Within r2SCAN+U, Fe2TiO4 (space group C2/c) is found to have a bulk modulus of 164 GPa. In the lab, Fe2TiO4 (spinel, Fd-3m) shows a bulk modulus of 147 GPa.

Within r²SCAN, Y3Pt7Ag2 (space group R-3m, rhombohedral) is found to have a field gradient Vzz (Ag) of -11.8 ×10²¹ V/m² and a field gradient's asymmetry (Ag) of 0.00.

Within r²SCAN, Fr4TlF5 (space group I4, tetragonal) is found to have a field gradient Vzz (Fr) of -10.1 ×10²¹ V/m², a field gradient's asymmetry (Fr) of 0.70, a field gradient Vzz (Tl) of -17.0 ×10²¹ V/m² and a field gradient's asymmetry (Tl) of 0.00.

LiV2Br6 (space group P-31m, trigonal) was studied in r²SCAN, where its mean spins with what they induce (V) equals 2.5 μB.